First-principles data

crystal	symmetry	system	theory	remark	result
gaseous c-C4H8	-	name: cyclobutane	binary-encounter-Bethe (BEB) theory on G0W0 levels//ωB97X-D3(BJ)	not checked against measurements	total electron impact ionisation cross-section at 12 eV 0.166 Å²; total electron impact ionisation cross-section at 15 eV 1.36 Å²; total electron impact ionisation cross-section at 20 eV 3.84 Å²; total electron impact ionisation cross-section at 30 eV 7.64 Å²; total electron impact ionisation cross-section at 50 eV 10.7 Å²; total electron impact ionisation cross-section at 70 eV 11.3 Å²
an O vacancy near the interface of HfO2 on Ga-terminated GaAs(001)	-	4.4 Å into the amorphous HfO2 from interface 2, the lower cation-terminated (001) face of GaAs against HfO2, at a site bonded to 3 Hf	DFT-r2SCAN	one site in one model; a lower structure may be missing; the same calculation in HSE06 missed its lab check	spacing of the (q/q−1) and (q+1/q) charge transition levels, U_eff = ε(q/q−1) − ε(q+1/q), at q = +1 0.25 eV
V_O defect in the interface region of GeO2 on Ge(001)	-	5.1 Å into the amorphous GeO2 from interface 2, total charge 0, reaction: Ge-Ge + H2O → Ge-OH + H-Ge	DFT-HSE06	one path at one site in one model; may include a change elsewhere in the stack; not checked against measurements	energy of the initial state with respect to the neutral site plus free H2O -0.29 eV; relative energy of the transition state (zero: separated neutral site and H2O gas molecule) 0.27 eV; final-state energy relative to the isolated neutral site and gas-phase H2O -1.00 eV
corundum (aluminum(III) oxide)	-	H-Hf pair (H_i–Hf_Al), charge -1, spin 1/2, about C1 symmetry, nucleus: O with 4 Al at 1.84 to 1.98 Å, 3.2 Å from the atom with the most spin	DFT-HSE06	-	¹⁷O hyperfine coupling (A_xx + A_yy + A_zz)/3 -25.0 MHz; anisotropic ¹⁷O hyperfine coupling constant b (A∥ = a + 2b) -1.98 MHz; ¹⁷O C_Q 2.44 MHz; quadrupole asymmetry parameter 0.36; atomic spin population (Voronoi partitioning) 0.033 electrons; integrated s spin density inside the atomic PAW sphere 0.003 electrons
argutite (germanium(IV) oxide)	-	S_i diffusion, path: the lowest for long-range travel along one line, charge 0	DFT-HSE06	a rival form or path lies close; not checked against measurements	migration volume ΔV_m = ∂E_m/∂P -1.9 Å^3; slope of migration energy vs. tensile biaxial strain in the (001) plane 136 meV/%; change in migration barrier per unit tensile strain, uniaxial stress along [100] 37 meV/%
elemental silicon	P6_3/mmc	hexagonal-diamond structure, in tension along [0001], other stresses relaxed	DFT-r2SCAN	-	E (small strain) 218 GPa
reaction Al(N(CH3)2)(EtCp)* → Al(EtCp)* + N(CH3)2* on Al/Ru-terminated RuAl(110)	-	-	harmonic transition-state theory on RPBE//rev-vdW-DF2	an adsorbate's ring lies on the surface, and has nearly left its metal	log10 of the forward rate coefficient in s⁻¹ at 200 °C 6.5; log10 of the forward rate coefficient in s⁻¹ at 300 °C 7.7; log10 of the forward rate coefficient in s⁻¹ at 400 °C 8.7
β-gallium sesquioxide	C2/m	Mg-In pair (Mg_Ga–In_Ga), charge +1, spin 1, on the Ga site with 6 O at a mean 2.00 Å and the Ga site with 6 O at a mean 2.00 Å, about C1 symmetry, nucleus: O with 2 Ga at 1.92 to 2.12 Å and 1 Mg at 2.15 Å, with the most spin	DFT-HSE06	-	p-projected spin magnetization within the atom's PAW sphere 0.701 electrons
hydroxylated α-cristobalite SiO2(101) (single silanols, 4.9 OH/nm²)	-	band of the bend of OH bonded to Si (mixed with the Si-O stretch of OH bonded to Si; motion of the slab's own bonds; one mode per cell) at the reacting site before the step B-O-H* + Hf(NMe2)4 → B-O-Hf(NMe2)3* + HNMe2 (earlier: BCl3 binds at O-H and loses Cl as HCl, then H2O replaces the grafted group's Cl with OH, releasing HCl (twice)), cell area 1.6 nm²	rev-vdW-DF2	not checked against measurements	IR intensity per cell from the dynamic dipole normal to the surface 33 km/mol
gaseous ZrO(OH)	-	name: hydroxooxozirconium	binary-encounter-Bethe (BEB) theory on G0W0 levels//ωB97X-D3(BJ)	not checked against measurements	rate coefficient for ionization by electron impact (Maxwell–Boltzmann distribution, k_BT_e = 2 eV) 9.1e-16 m³/s; rate coefficient for ionization by electron impact (Maxwell–Boltzmann distribution, k_BT_e = 3 eV) 4.4e-15 m³/s; rate coefficient for ionization by electron impact (Maxwell–Boltzmann distribution, k_BT_e = 5 eV) 2e-14 m³/s; rate coefficient for ionization by electron impact (Maxwell–Boltzmann distribution, k_BT_e = 10 eV) 7.7e-14 m³/s
bare bixbyite Y2O3(111)	-	reaction YCl3* + THF(g) → YCl3(THF)* at a top Y atom (originally bonded to 5 O), 1.94 nm² cell	ωB97M-V//r2SCAN+rVV10	not checked against measurements; a state may be metastable	energy change on ligand uptake -0.57 eV
Si–O bond cleavage in SiF3-OAl(OH)2(H2O) (aluminum silicate cluster model) by H3PO4 in aqueous solution	-	3 additional explicit water molecules, 1 M etchant, associative mechanism	LC-ωPBE-D3(BJ)/SMD//B3LYP-D4	this method missed its lab check; the change with temperature is unreliable; the metal has fewer neighbors than in many solids, so may react far more easily than its film; the metal may hold too few waters; forms with a further bridge, which can be much lower, were left out	decadic logarithm of the Eyring–Polanyi rate per bond in s⁻¹ at 80 °C with etchant at 1 mol dm⁻³ 6.4; decadic logarithm of the Eyring–Polanyi rate per bond in s⁻¹ at 160 °C with etchant at 1 mol dm⁻³ 7.7
aluminium nitride	-	Ti-Sc pair (Ti_Al–Sc_Al), charge 0, spin 1/2, about Cs symmetry, nucleus: N with 2 Al at 1.85 Å, 1 Sc at 2.03 Å and 1 Ti at 2.03 Å, 2.03 Å from the atom with the most spin	DFT-HSE06	-	nitrogen-14 hyperfine interaction tensor eigenvalue closest to zero -0.17 MHz; principal component of A(¹⁴N) with the second-largest magnitude -4.59 MHz; ¹⁴N HFC tensor principal value of greatest magnitude -4.72 MHz; core-polarization correction to the ¹⁴N Fermi-contact hyperfine coupling -0.41 MHz
MFM capacitor at V = 0 (film: Pca21 Hf0.5Zr0.5O2 (001), both electrodes: W (110))	-	8 cation planes thick, ordered alloy, bcc W strained to fit the film, abrupt single-domain model, polarization relative to cubic fluorite, Mo replacing the metal in the top electrode's first plane, P pointing toward the top interface	TASK on r2SCAN+rVV10 geometries	the same calculation in HSE06 missed its lab check	electron Schottky barrier height with polarization pointing away from the interface 1.83 eV; electron barrier height for polarization directed toward the interface 1.92 eV; hole SBH at the interface on the tail side of the polarization vector 3.53 eV; hole Schottky barrier height with polarization pointing toward the interface 3.43 eV
CH3OH(ads) → CH3(ads) + OH(ads) on F-covered Rh(111), initial F coverage 11.9 atoms nm⁻²	-	surface cell area 1.01 nm²	RPBE//rev-vdW-DF2	-	transition-state energy relative to the adsorbed reactant 3.18 eV; E_a of the reverse step, with the products adsorbed apart as the reference 1.70 eV; energy of the activated complex relative to the reactant in the gas phase 2.73 eV; transition-state destabilization relative to the clean surface, both energies referenced to the gas (positive = less stable) 0.76 eV
gas-phase conversion of Ti(CH3)Cl3 to Ti(CH3O)(CH3)Cl2 via protonolysis by CH3OH with release of HCl	-	-	transition-state theory with Eckart tunneling on ωB97M-V//ωB97X-D3(BJ)	this method missed its lab check on rates	log10 of the fraction of collisions leading to reaction at 100 °C (high-pressure limit) -7.3; log10 of the fraction of collisions leading to reaction at 200 °C (high-pressure limit) -6.8; log10 of the fraction of collisions leading to reaction at 300 °C (high-pressure limit) -6.5; log10 of the fraction of collisions leading to reaction at 400 °C (high-pressure limit) -6.2